Calculated properties

Crystal & Symmetry & System & Theory & Remark & Result \\
\hline
Ba2O6ReSr(010) & C2/m & slab thickness = 6.0 Å & HSE06 & doubtful: it includes the strain energy of another functional's geometry & surface energy 0.7 J/m2 \\
HfN4TaZr2 & P3m1 & neutral vacant N site (next to 3 Hf and 3 Zr), 32 atoms per supercell, pure elements as reference & r2SCAN & doubtful & formation energy 3.6 eV \\